[ωB97M-V//ωB97X-D3(BJ)] the gas-phase dissociation Ru(C2H4)(CO)2⁺ → Ru(C2H4)(CO) + CO⁺ (remark: not checked against measurements; unsure, as CCSD(T) disagrees; a ground state's spin is unsure): energy of dissociation at 0 K = 8.98 eV